Simulation summary

With r2SCAN, we obtain for rhombohedral CaTiCl$_6$ in R$\bar{3}$, rhombohedral a transverse acoustic velocity v$_T$ in polycrystalline form of 2.376 km s⁻¹ and a Θ$_D$ (elastic) of 266.8 K.
Calculations on orthorhombic Cl in Pbca, orthorhombic (pressure: 2 GPa) with r2SCAN+D3(BJ) yield a harmonic mean of the directional hole effective masses of 1.987 m_e.
With HSE06, we obtain for monoclinic BaZrTi$_2$O$_7$ in C2, monoclinic a computed band gap E$_g$ of 5.47 eV.
Calculations on YNi4InAl2 in R-3m with PBEsol yield an elastic constant C$_{33}$ of 98.78 GPa, an elastic constant C$_{44}$ of 37.50 GPa, an isotropic Poisson ratio (VRH) of 0.299, a polycrystalline longitudinal sound velocity of 4.788 km s⁻¹, a transverse acoustic velocity v$_T$ in polycrystalline form of 2.566 km s⁻¹ and a Θ$_D$ (elastic) of 343.8 K.
With PET-OMAD-S (machine-learned potential), we obtain for cubic Sc$_2$RuAu in Pm$\bar{3}$m, cubic a modulus of rigidity (Hill average) of 48.49 GPa, a VRH Young's modulus of 129.1 GPa, a largest normal-mode wavenumber at the simulation cell's Brillouin-zone center of 306.2 1/cm, a relative energy E$_{rel}$ (reference: Fm$\bar{3}$m ordering) of -54.43 meV/atom, an isotropic Poisson ratio (VRH) of 0.331 and a polycrystalline longitudinal sound velocity of 4.532 km s⁻¹.
With PBEsol, we obtain for monoclinic FrRbK$_2$Cl$_4$ in P2/m, monoclinic a transverse acoustic velocity v$_T$ in polycrystalline form of 1.616 km s⁻¹ and a Θ$_D$ (elastic) of 164.4 K.
Calculations on In3GaSe3S in R3m (+1.2% shear strain between [11-20] and [0001]) with vdW-DF2 yield a harmonic mean of the directional hole effective masses of 0.136 m_e.
With LDA, we obtain for InGa4P4Sb in Imm2 (remark: doubtful: it includes the strain energy of another functional's geometry) an enthalpy of formation of -0.26 eV per atom.
Calculations on monoclinic In$_2$AlF$_6$ in C2/m, monoclinic with SevenNet-0 (machine-learned potential) yield a modulus of rigidity (Hill average) of 13.21 GPa, a VRH Young's modulus of 35.50 GPa, an isotropic Poisson ratio (VRH) of 0.344, a polycrystalline longitudinal sound velocity of 3.554 km s⁻¹, a transverse acoustic velocity v$_T$ in polycrystalline form of 1.734 km s⁻¹ and a Θ$_D$ (elastic) of 232.3 K.
With HSEsol, we obtain for orthorhombic CTe$_2$ in Pbcn, orthorhombic (+1.6% biaxial strain parallel to (001)) (remark: doubtful) a CBM effective mass of 0.76 m_e.
Calculations on MgLaYO4 in Aem2 with PBEsol yield a computed minimum direct energy gap of 3.891 eV.
With SevenNet-l3i5 (machine-learned potential), we obtain for monoclinic CoAgCu$_6$ in P2/m, monoclinic a bulk elastic modulus of 155 GPa.
Calculations on orthorhombic EuPtAl$_2$ in Cmcm, orthorhombic with PET-OMat-S (machine-learned potential) yield an enthalpy of formation of -0.88 eV per atom.
Calculations on monoclinic Y$_6$Si$_2$PTe$_3$ in C2/m, monoclinic (+2% biaxial strain parallel to (001)) with PET-OMat-S (machine-learned potential) yield a cell volume per atom of 27.6 Å³ per atom.
With HSE06, we obtain for rhombohedral Mg$_2$PbZn$_2$Te$_5$ in R3m, rhombohedral a computed minimum direct energy gap of 2.022 eV.
With vdW-DF2, we obtain for tetragonal CaIr$_2$Ga$_2$ in P4/mbm, tetragonal a density of states within about 0.2 eV of the Fermi energy of 0.288 states/eV per atom.